Calculated properties

Experiment gives HfO2 (phase not stated) a band gap of 5.8 eV (approximate).
Q: What does DFT-HSE06 give for cubic HfO2 (Fm-3m)?
A: The calculated VBM–CBM gap is 5.43 eV.

Q: What does DFT-r2SCAN give for Ge2SiAs3 (C2/m) (no spin)?
A: The calculated VBM–CBM gap is 0.64 eV.